* blue gold (AuIn₂), [001], [110] shear strain component = +3.6%: HISS τ_shear 0.634 GPa